[ensemble Monte Carlo (on r2SCAN's valleys corrected by HSE06)] GaP [P6_3mc], bands: hse06, direction: fastest, kelvin: 300, field: 100, length: 50: maximum electron drift velocity = 1.11 10⁷ cm/s, field E at which electron v_d reaches 90% of v_max = 57 kV/cm, drop in electron drift velocity from its peak to its value at twice the peak field = 9 %, electron drift velocity at 100 kV/cm = 1.11 10⁷ cm/s, average electron energy at 100 kV/cm = 0.162 eV, electron ⟨v⟩ over the first 50 nm travelled at F = 100 kV/cm = 1.24 10⁷ cm/s